Q: What does PET-OMAD-S (machine-learned potential) give for stannite Cu<sub>2</sub>CdGeSe<sub>4</sub> in I-42m (-3.6% (001) biaxial strain, out-of-plane dimension fixed)?
A: The strain energy is 28.32 meV atom⁻¹ and the average in-plane normal stress (+ tensile, − compressive) is -6.080 GPa.

Q: What does GFN1-xTB (tight binding) give for rhombohedral InGa<sub>4</sub>P<sub>3</sub>As<sub>2</sub> in R3m (+1% [11-20] uniaxial strain)?
A: The strain energy is 0.627 meV atom⁻¹ and the longitudinal stress in uniaxial tension (+) or compression (−) is 0.859 GPa.

Task: estimate the PET-MAD-S 1.6 (machine-learned potential) result for tetragonal CuO in P4<sub>2</sub>/mmc (-1.2% [001] uniaxial strain).
Answer: strain energy 1.291 meV atom⁻¹ and longitudinal stress in uniaxial tension (+) or compression (−) -3.236 GPa

Task: estimate the SG4 result for orthorhombic BaMg<sub>2</sub>O<sub>3</sub> in Immm (+1.6% (100) biaxial strain, out-of-plane dimension fixed).
Answer: strain energy 4.826 meV atom⁻¹ and average in-plane normal stress (+ tensile, − compressive) 3.899 GPa

Task: estimate the r²SCAN+rVV10 result for rhombohedral Sn<sub>2</sub>Si<sub>3</sub>Ge<sub>5</sub> in R3m (under +1.5% shear between [0001] and [1-100]).
Answer: strain energy 0.718 meV atom⁻¹ and shear stress τ 0.641 GPa

Q: What does DFT (r2SCAN) give for wurtzite BeO in P6<sub>3</sub>mc (under +3.6% shear between [0001] and [1-100])?
A: The strain energy is 4.083 meV atom⁻¹ and the shear stress τ is 5.270 GPa.

Task: estimate the PET-MAD-S 1.6 (machine-learned potential) result for tetragonal Si<sub>3</sub>Ge<sub>2</sub>Sn in I-4m2 (-2.4% [001] uniaxial strain).
Answer: strain energy 3.276 meV atom⁻¹ and longitudinal stress in uniaxial tension (+) or compression (−) -1.872 GPa

Task: estimate the DFT (r2SCAN) result for chalcopyrite-type ZnSnSb<sub>2</sub> (+1.2% biaxial strain parallel to (001)).
Answer: strain energy 2.056 meV atom⁻¹ and average in-plane normal stress (+ tensile, − compressive) 0.851 GPa

Q: What does PET-MAD-S 1.6+D3(BJ) (machine-learned potential) give for monoclinic AlNbO<sub>4</sub> in P2/c (+1% biaxial strain parallel to (100))?
A: The strain energy is 1.843 meV atom⁻¹ and the average in-plane normal stress (+ tensile, − compressive) is 3.035 GPa.

Q: What does MACE-MPA-0 (machine-learned potential) give for trigonal Ga<sub>4</sub>In<sub>2</sub>PSb<sub>5</sub> in P3m1 (+2.4% biaxial strain parallel to (11-20))?
A: The strain energy is 9.851 meV atom⁻¹ and the average in-plane normal stress (+ tensile, − compressive) is 2.114 GPa.

Task: estimate the PET-OMat-S (machine-learned potential) result for orthorhombic LaGeN<sub>2</sub>F in Cmcm (-0.8% [100] uniaxial strain).
Answer: strain energy 0.380 meV atom⁻¹ and longitudinal stress in uniaxial tension (+) or compression (−) -0.943 GPa

Q: What does PET-MAD-S 1.6 (machine-learned potential) give for rhombohedral Sb<sub>2</sub>ScAlO<sub>6</sub> in R3m (under +1.5% shear between [1-100] and [0001])?
A: The strain energy is 0.184 meV atom⁻¹ and the shear stress τ is 0.345 GPa.

Task: estimate the MACE-MPA-0 (machine-learned potential) result for moganite (SiO2) in C2/c (+1% biaxial strain in the (010) plane).
Answer: strain energy 0.924 meV atom⁻¹ and average in-plane normal stress (+ tensile, − compressive) 1.222 GPa

Task: estimate the DFT (r2SCAN) result for tetragonal ScZrTaO<sub>6</sub> in P4<sub>2</sub>nm (+1.2% biaxial strain parallel to (001)).
Answer: strain energy 3.907 meV atom⁻¹ and average in-plane normal stress (+ tensile, − compressive) 4.216 GPa

Task: estimate the PET-OMAD-S (machine-learned potential) result for orthorhombic W<sub>2</sub>Nb in Cmcm (+2.4% (100) biaxial strain, out-of-plane dimension fixed).
Answer: strain energy 30.32 meV atom⁻¹ and average in-plane normal stress (+ tensile, − compressive) 11.89 GPa

Task: estimate the DFT (r2SCAN) result for palmierite-type Ba<sub>3</sub>Nb<sub>2</sub>O<sub>8</sub> (-2.4% biaxial strain parallel to (0001)).
Answer: strain energy 6.586 meV atom⁻¹ and average in-plane normal stress (+ tensile, − compressive) -2.611 GPa

Q: What does DFT-PBEsol give for Zn3Al in C2/m (+2% biaxial strain in the (010) plane, other dimensions held) (remark: doubtful)?
A: The strain energy is 7.535 meV atom⁻¹.

Task: estimate the WC result for B1 AlN (+2.4% (001) biaxial strain, out-of-plane dimension fixed).
Answer: strain energy 16.55 meV atom⁻¹ and average in-plane normal stress (+ tensile, − compressive) 12.80 GPa

Q: What does PET-MAD-S 1.6 (machine-learned potential) give for CdZn4SeTe4 in R3m (-1.2% biaxial strain in the (10-10) plane)?
A: The strain energy is 2.277 meV atom⁻¹ and the average in-plane normal stress (+ tensile, − compressive) is -1.068 GPa.

Task: estimate the Stillinger-Weber (force field) result for 4H-ZnS in P6<sub>3</sub>mc (+3.6% (0001) biaxial strain, out-of-plane dimension fixed).
Answer: strain energy 24.68 meV atom⁻¹ and average in-plane normal stress (+ tensile, − compressive) 5.564 GPa

Task: estimate the AM05 result for antiperovskite Sr<sub>3</sub>SnO (-0.8% [001] uniaxial strain).
Answer: strain energy 0.472 meV atom⁻¹ and longitudinal stress in uniaxial tension (+) or compression (−) -0.681 GPa

Task: estimate the PET-OMAD-S (machine-learned potential) result for beta-Sn in I41/amd (-2% biaxial strain in the (110) plane).
Answer: strain energy 5.936 meV atom⁻¹ and average in-plane normal stress (+ tensile, − compressive) -1.835 GPa

Task: estimate the DFT-PBEsol result for rhombohedral MgHg<sub>4</sub>S<sub>4</sub>Se in R3m (-0.8% biaxial strain parallel to (0001)).
Answer: strain energy 0.956 meV atom⁻¹ and average in-plane normal stress (+ tensile, − compressive) -0.752 GPa

Q: What does DFT (LDA) give for Ti3InN in Pm-3m (+2% biaxial strain in the (001) plane)?
A: The strain energy is 5.306 meV atom⁻¹ and the average in-plane normal stress (+ tensile, − compressive) is 3.466 GPa.